{"compound": "Cu2Ga2Se3S", "space_group": "C2, No. 5", "system": "at p = 1 GPa", "method": "PBEsol", "volume [Å³ per atom]": 20.4}